DFT results

gas-phase reaction RuO4 + HOSiH2OSiH2OH → RuO3(OSiH2OSiH2OH)(OH), second reactant: a molecular model of a pair of neighbouring silanols; surface modeled: silica by CCSD(T)//ωB97X-D3(BJ) (remark: not checked against measurements; a proton relay through the neighboring OH wasn't searched, and can be far lower) => activation enthalpy at 298 K (from separated reactants, singlet path) 102.7 kJ/mol